When monoclinic Zn3Cr4Zr2C3 (C2/c, monoclinic) is calculated with r²SCAN, the Zr 4d electron count per atom (filled states) is 3.1, the occupied Zr 4d band centre relative to E_F is -2.78 eV, the Cr 3d electron count per atom (filled states) is 5.1, the occupied Cr 3d band centre relative to E_F is -2.33 eV, the Zn 3d electron count per atom (filled states) is 9.9 and the occupied Zn 3d band centre relative to E_F is -7.14 eV.
When hexagonal Zr6BP2 (P-62m, hexagonal) is calculated with r²SCAN, the Zr 4d electron count per atom (filled states) is 3.1, the occupied Zr 4d band centre relative to E_F is -1.90 eV, the B 2p electron count per atom (filled states) is 2.6, the occupied B 2p band centre relative to E_F is -2.28 eV, the P 3p electron count per atom (filled states) is 3.8 and the occupied P 3p band centre relative to E_F is -3.97 eV.
When Ba3AgAs4 (Immm) is calculated with r2SCAN+rVV10, the As 4p electron count per atom (filled states) is 4.3 and the occupied As 4p band centre relative to E_F is -2.30 eV.
We ran r2SCAN+rVV10 on tetragonal GaZnSr4 (P4/mmm, tetragonal) and found that its Zn 3d electron count per atom (filled states) is 10, its occupied Zn 3d band centre relative to E_F is -7.10 eV, its Ga 4s electron count per atom (filled states) is 1.7, its occupied Ga 4s band centre relative to E_F is -5.69 eV, its Ga 4p electron count per atom (filled states) is 3.0 and its occupied Ga 4p band centre relative to E_F is -1.09 eV.
We ran r²SCAN on orthorhombic Ga6Fe6Gd (Immm, orthorhombic) and found that its Ga 4s electron count per atom (filled states) is 1.2, its occupied Ga 4s band centre relative to E_F is -6.59 eV, its Ga 4p electron count per atom (filled states) is 2.3 and its occupied Ga 4p band centre relative to E_F is -3.49 eV.
When orthorhombic Ga3PtSc4 (Pmm2, orthorhombic) is calculated with r²SCAN, the Ga 4p electron count per atom (filled states) is 2.6 and the occupied Ga 4p band centre relative to E_F is -2.42 eV.
We ran r²SCAN on tetragonal TiZr2As2 (P4/mbm, tetragonal) and found that its As 4p electron count per atom (filled states) is 3.7 and its occupied As 4p band centre relative to E_F is -4.42 eV.
We ran r2SCAN+rVV10 on orthorhombic PdBaSb2 (Cmcm, orthorhombic) and found that its Ba 5p electron count per atom (filled states) is 6.0, its occupied Ba 5p band centre relative to E_F is -13.77 eV, its Pd 4d electron count per atom (filled states) is 9.4, its occupied Pd 4d band centre relative to E_F is -3.42 eV, its Sb 5s electron count per atom (filled states) is 1.7 and its occupied Sb 5s band centre relative to E_F is -9.42 eV.
When hexagonal GaTi4CN2 (P63/mmc, hexagonal) is calculated with r²SCAN, the Ti 3d electron count per atom (filled states) is 2.6, the occupied Ti 3d band centre relative to E_F is -3.10 eV, the Ga 4s electron count per atom (filled states) is 1.2, the occupied Ga 4s band centre relative to E_F is -6.19 eV, the Ga 4p electron count per atom (filled states) is 2.3 and the occupied Ga 4p band centre relative to E_F is -2.81 eV.
When orthorhombic SnCu2LaN (Cmcm, orthorhombic) is calculated with r²SCAN, the Sn 5s electron count per atom (filled states) is 1.5, the occupied Sn 5s band centre relative to E_F is -7.47 eV, the Sn 5p electron count per atom (filled states) is 3.0, the occupied Sn 5p band centre relative to E_F is -2.74 eV, the N 2p electron count per atom (filled states) is 4.1 and the occupied N 2p band centre relative to E_F is -3.14 eV.
We ran r2SCAN+rVV10 on C21H44LiN3Si2 (P1) and found that its H 1s electron count per atom (filled states) is 0.7 and its H 1s-band center vs. VBM (occupied states) is -5.33 eV.
When hexagonal CrTaB4 (P6/mmm, hexagonal) is calculated with r²SCAN, the Ta 5d electron count per atom (filled states) is 3.9, the occupied Ta 5d band centre relative to E_F is -4.71 eV, the Cr 3d electron count per atom (filled states) is 5.0, the occupied Cr 3d band centre relative to E_F is -2.56 eV, the B 2p electron count per atom (filled states) is 2.6 and the occupied B 2p band centre relative to E_F is -6.07 eV.
When La8C3NCl4 (R-3m) is calculated with r²SCAN, the La 5d electron count per atom (filled states) is 1.9, the occupied La 5d band centre relative to E_F is -2.27 eV, the La 4f electron count per atom (filled states) is 0.2, the occupied La 4f band centre relative to E_F is -2.27 eV, the C 2p electron count per atom (filled states) is 3.1 and the occupied C 2p band centre relative to E_F is -1.71 eV.
We ran r2SCAN+rVV10 on triclinic C8H7CdFO6 (P-1, triclinic) and found that its Cd 4d electron count per atom (filled states) is 10, its Cd 4d-band center vs. VBM (occupied states) is -6.10 eV, its H 1s electron count per atom (filled states) is 0.5, its H 1s-band center vs. VBM (occupied states) is -6.11 eV, its C 2p electron count per atom (filled states) is 2.5 and its C 2p-band center vs. VBM (occupied states) is -4.75 eV.
When CuAu4Sn (Pmmm) is calculated with r²SCAN, the Sn 5p electron count per atom (filled states) is 2.6 and the occupied Sn 5p band centre relative to E_F is -4.25 eV.
We ran r²SCAN on tetragonal Ga7AgEu2 (P-4m2, tetragonal) and found that its Ga 4s electron count per atom (filled states) is 1.0, its occupied Ga 4s band centre relative to E_F is -6.81 eV, its Ga 4p electron count per atom (filled states) is 2.1 and its occupied Ga 4p band centre relative to E_F is -3.42 eV.
We ran r²SCAN on tetragonal Sn2La4As (I-42d, tetragonal) and found that its La 5d electron count per atom (filled states) is 2.0, its occupied La 5d band centre relative to E_F is -1.99 eV, its La 4f electron count per atom (filled states) is 0.1, its occupied La 4f band centre relative to E_F is -1.47 eV, its Sn 5s electron count per atom (filled states) is 1.3 and its occupied Sn 5s band centre relative to E_F is -7.00 eV.
When hexagonal In3Ag2PdLa3 (P-62m, hexagonal) is calculated with r²SCAN, the Ag 4d electron count per atom (filled states) is 9.7, the occupied Ag 4d band centre relative to E_F is -5.35 eV, the In 5s electron count per atom (filled states) is 1.2, the occupied In 5s band centre relative to E_F is -5.52 eV, the In 5p electron count per atom (filled states) is 2.2 and the occupied In 5p band centre relative to E_F is -2.02 eV.
When triclinic C18H22CoN4O16 (P-1, triclinic) is calculated with r2SCAN+rVV10, the N 2p electron count per atom (filled states) is 1.8, the N 2p-band center vs. VBM (occupied states) is -9.57 eV, the H 1s electron count per atom (filled states) is 0.5, the H 1s-band center vs. VBM (occupied states) is -6.47 eV, the Co 3d electron count per atom (filled states) is 7.2 and the Co 3d-band center vs. VBM (occupied states) is -1.77 eV.
We ran r2SCAN+rVV10 on triclinic C9H12N2O3 (P-1, triclinic) and found that its N 2p electron count per atom (filled states) is 3.5 and its N 2p-band center vs. VBM (occupied states) is -4.62 eV.
When Hf2RuIn (P4/mmm) is calculated with r²SCAN, the In 5p electron count per atom (filled states) is 2.4 and the occupied In 5p band centre relative to E_F is -3.08 eV.
When Cu6FeSnS8 (F-43m) is calculated with r²SCAN, the Cu 3d electron count per atom (filled states) is 9.6, the occupied Cu 3d band centre relative to E_F is -2.27 eV, the Fe 3d electron count per atom (filled states) is 6.2, the occupied Fe 3d band centre relative to E_F is -3.87 eV, the Sn 5s electron count per atom (filled states) is 1.2 and the occupied Sn 5s band centre relative to E_F is -8.88 eV.
We ran r2SCAN+rVV10 on Tl3PaSn2S6 (C2/m) and found that its Tl 6s electron count per atom (filled states) is 1.9, its Tl 6s-band center vs. VBM (occupied states) is -4.47 eV, its Tl 6p electron count per atom (filled states) is 0.9, its Pa 6d electron count per atom (filled states) is 2.8, its Pa 5f electron count per atom (filled states) is 1.6 and its Pa 5f-band center vs. VBM (occupied states) is -1.58 eV.
We ran r²SCAN on InSn (P21/m) and found that its Sn 5p electron count per atom (filled states) is 2.4 and its occupied Sn 5p band centre relative to E_F is -3.00 eV.
When monoclinic Cs2CrUO12I2 (P21/c, monoclinic) is calculated with r²SCAN, the U 5f electron count per atom (filled states) is 2.6, the U 5f-band center vs. VBM (occupied states) is -1.89 eV, the I 5p electron count per atom (filled states) is 2.2, the I 5p-band center vs. VBM (occupied states) is -4.67 eV, the O 2p electron count per atom (filled states) is 4.7 and the O 2p-band center vs. VBM (occupied states) is -2.13 eV.
We ran r²SCAN on La2Pd3CuP4 (P-4m2) and found that its La 5d electron count per atom (filled states) is 2.2, its occupied La 5d band centre relative to E_F is -3.27 eV, its La 4f electron count per atom (filled states) is 0.2, its occupied La 4f band centre relative to E_F is -2.11 eV, its Pd 4d electron count per atom (filled states) is 9.1 and its occupied Pd 4d band centre relative to E_F is -4.13 eV.
We ran r²SCAN on Mg2RuZn (Imm2) and found that its Ru 4d electron count per atom (filled states) is 8.2, its occupied Ru 4d band centre relative to E_F is -1.48 eV, its Zn 3d electron count per atom (filled states) is 10 and its occupied Zn 3d band centre relative to E_F is -7.15 eV.
We ran r²SCAN on orthorhombic NiThSi3 (Cmmm, orthorhombic) and found that its Th 6d electron count per atom (filled states) is 3.1, its occupied Th 6d band centre relative to E_F is -3.42 eV, its Th 5f electron count per atom (filled states) is 0.6, its occupied Th 5f band centre relative to E_F is -2.27 eV, its Ni 3d electron count per atom (filled states) is 8.9 and its occupied Ni 3d band centre relative to E_F is -2.99 eV.
We ran r²SCAN on Co4AsP3 (Pm) and found that its P 3p electron count per atom (filled states) is 3.6 and its occupied P 3p band centre relative to E_F is -5.36 eV.
We ran r²SCAN on LiMgInO3 (Imm2) and found that its In 5s electron count per atom (filled states) is 0.5, its In 5s-band center vs. VBM (occupied states) is -4.76 eV, its In 5p electron count per atom (filled states) is 0.8, its In 5p-band center vs. VBM (occupied states) is -3.01 eV, its O 2p electron count per atom (filled states) is 5.2 and its O 2p-band center vs. VBM (occupied states) is -1.74 eV.
When hexagonal ZnCaSi (P63/mmc, hexagonal) is calculated with r²SCAN, the Zn 3d electron count per atom (filled states) is 10, the occupied Zn 3d band centre relative to E_F is -7.90 eV, the Si 3p electron count per atom (filled states) is 4.3 and the occupied Si 3p band centre relative to E_F is -2.46 eV.
When rhombohedral Ga12Ir6Ba (R-3m, rhombohedral) is calculated with r²SCAN, the Ba 5p electron count per atom (filled states) is 5.9, the occupied Ba 5p band centre relative to E_F is -13.87 eV, the Ir 5d electron count per atom (filled states) is 8.1, the occupied Ir 5d band centre relative to E_F is -2.68 eV, the Ga 4s electron count per atom (filled states) is 1.1 and the occupied Ga 4s band centre relative to E_F is -6.67 eV.